Calculated properties

[r2SCAN+rVV10] monoclinic O4 Sc1 Tl5 (space group C2/m): net magnetic moment = 0.00 μB per atom